AlBN₂ (100) surface (space group No. 115), 4.2 Å thick by hybrid DFT (HSE06) => computed band gap 2.42 eV
Zr2Pd2InSb (space group I-42d) by DFT (r2SCAN) => computed band gap 0.57 eV